gaseous CClBrI2⁻ (doublet, anion of: bromochlorodiiodomethane) was studied in ωB97X-D3(BJ), where its θ_max(Br–C–I) equals 110 degrees, its smallest ∠(Cl–C–I) equals 109 degrees, its θ_max(Cl–C–I) equals 111 degrees and its angle I-C-I equals 109 degrees.